crystal & space group & theory & result \\
\hline
Ag2MgGeS4 & Pmn21 & DFT-HSE06 & calculated least direct gap 2.21 eV; calculated band gap with spin-orbit coupling 2.21 eV \\
Sc$_{8}$IrAl$_{2}$ & Immm & DFT-r2SCAN & mean Bader basin volume (Sc) 14.7 Å³; mean Bader basin volume (Ir) 41.1 Å³; mean Bader basin volume (Al) 39.0 Å³ \\
perovskite YRuO$_{3}$ & - & DFT-r2SCAN & gap slope with pressure -5.8 meV/GPa; calculated gap slope with log volume 1.15 eV; calculated least direct gap slope with log volume 1.18 eV; log moment slope with log volume 0.52; hydrostatic bulk modulus 197 GPa \\
NaVIO$_{6}$ & P312 & DFT-r2SCAN & distance to the next valence band of its spin 1.92 eV \\
ordered ZnGa$_{0.5}$Al$_{1.5}$ & C2/m & DFT-r2SCAN & elastic constant (C11) 117 GPa; elastic constant (C12) 73.2 GPa; elastic constant (C13) 64.2 GPa; elastic constant (C22) 114 GPa; elastic constant (C23) 70.9 GPa; elastic constant (C33) 113 GPa \\
Li$_{2}$SeO$_{4}$·H$_{2}$O & P2$_{1}$ & DFT-r2SCAN & elastic constant (C11) 40.8 GPa; elastic constant (C12) 7.7 GPa; elastic constant (C13) 15.5 GPa; elastic constant (C22) 46.8 GPa; elastic constant (C23) 10.1 GPa; elastic constant (C33) 45.2 GPa \\
Ba$_{4}$SiTeI$_{2}$ & P2/m & r2SCAN+rVV10 & formation energy -1.52 eV per atom \\
Ba3CaRuO6 & R-3c & DFT-r2SCAN & field gradient Vzz (Ba) -12.4 ×10²¹ V/m²; field gradient's asymmetry (Ba) 0.91; quadrupole coupling size (Ba) 71.0 MHz; highest NQR line (Ba) 40.1 MHz; field gradient Vzz (Ca) -6.20 ×10²¹ V/m²; field gradient's asymmetry (Ca) 0.00 \\
ordered LaIn$_{0.8}$Al$_{0.2}$ & P4/mmm & DFT-r2SCAN & wavelength (dip in reflectance) 620 nm; reflectance (dip in reflectance) 56 % \\
K2CeCu2S4 & C2/m, monoclinic & DFT-r2SCAN & energy above hull 0.0 meV/atom; cohesive energy 4.19 eV/atom; density 3.88 g/cm³ \\
RbTaTeO$_{6}$ & Imma & DFT-r2SCAN & mean Bader basin volume (Rb) 28.9 Å³; mean Bader basin volume (Ta) 8.9 Å³; mean Bader basin volume (Te) 8.2 Å³; mean Bader basin volume (O) 15.0 Å³ \\
Sr$_{2}$AgAuSb$_{2}$ & P$\bar{6}$m2 & r2SCAN+rVV10 & bulk modulus 53 GPa \\
LiPtCl$_{4}$ & C2/c & DFT-HSE06 & sizes of the largest moments within atomic spheres (Pt) 0.54 μB; sizes of the largest moments within atomic spheres (Cl) 0.15 μB \\
Ca3YAs3 & P213 & DFT-r2SCAN & volume 24.9 Å³ per atom \\
BaPd$_{2}$Bi & Pmmn & r2SCAN+rVV10 & states at Fermi level with spin-orbit coupling 0.48 per eV per atom \\
ordered PtGe$_{0.5}$Si$_{0.5}$ & P2$_{1}$/m & DFT-r2SCAN & field gradient Vzz (Ge) -7.15 ×10²¹ V/m²; field gradient's asymmetry (Ge) 0.99; quadrupole coupling size (Ge) 33.9 MHz; highest NQR line (Ge) 5.17 MHz; field gradient Vzz (Si) -3.04 ×10²¹ V/m²; field gradient's asymmetry (Si) 0.78 \\
NaPbErCl$_{6}$ & P$\bar{3}$1c & r2SCAN+rVV10 shifted to the HSE06 gap & refractive index at 589 nm (across c) 1.88; refractive index at 589 nm (along c) 1.87 \\
Ti$_{8}$IrPd$_{3}$ & P4/mmm & DFT-r2SCAN & interband ε2 (0.5 eV) 38; interband ε2 (0.75 eV) 46; interband ε2 (1 eV) 39; interband ε2 (1.25 eV) 36; interband ε2 (1.5 eV) 36; interband ε2 (2 eV) 28 \\
Ca$_{8}$Pd$_{2}$Ga & Cm & DFT-r2SCAN & field gradient Vzz (Pd) -3.39 ×10²¹ V/m²; field gradient's asymmetry (Pd) 0.35; quadrupole coupling size (Pd) 54.0 MHz; highest NQR line (Pd) 15.8 MHz; field gradient Vzz (Ga) 2.60 ×10²¹ V/m²; field gradient's asymmetry (Ga) 0.61 \\
YbMgGa$_{4}$ & P$\bar{6}$m2 & DFT-r2SCAN & bulk modulus 66 GPa \\
K3NaMg2Cl8 & P-3m1 & r2SCAN+rVV10 & formation energy -2.19 eV per atom \\
SrV$_{3}$(BO$_{3}$)$_{4}$ & P1 & r2SCAN+U & mean Bader charge (Sr) 1.67 e; mean Bader charge (V) 2.12 e; mean Bader charge (B) 2.42 e; mean Bader charge (O) -1.48 e \\
Co2AuSn4 & R-3m & DFT-r2SCAN & shear modulus 48.9 GPa; Young's modulus 128 GPa; Poisson ratio 0.31; density 9.70 g/cm³; hydrostatic bulk modulus 112 GPa; universal anisotropy index 0.30 \\
Ba$_{3}$Zn$_{8}$Al$_{3}$ & Immm & DFT-r2SCAN & mean Bader charge (Ba) 1.13 e; mean Bader charge (Zn) -0.57 e; mean Bader charge (Al) 0.39 e \\